Computed values

The reaction Zr(NMe2)4 → Zr(NMe2)3* + NMe2* (Zr(NMe2)4 = tetrakis(dimethylamido)zirconium) on amorphous Al2O3 with 7.2 OH per nm² (1.11 nm² cell) was studied in r2SCAN+rVV10 (remark: crowded by its periodic images; one patch of a glass that a learned potential made; other bonds change too; the saddle may be that of another motion; the slab has a lower form), where its Zr-O distance at the transition state (a bond that the reaction forms) equals 2.27 Å, its N-Al distance at the transition state (a bond that the reaction forms) equals 1.85 Å, its Zr-N distance at the transition state (a bond that the reaction breaks) equals 3.60 Å and its lower bound on the transition state's imaginary frequency equals 31 cm-1.